Computed values

With HSE, we obtain for MgAgInSe2S (P1, no. 1) a theoretical energy gap of 1.19 eV.
With HSE, we obtain for Fe2NiPtGe8 (Immm, no. 71) a theoretical energy gap of 0.00 eV.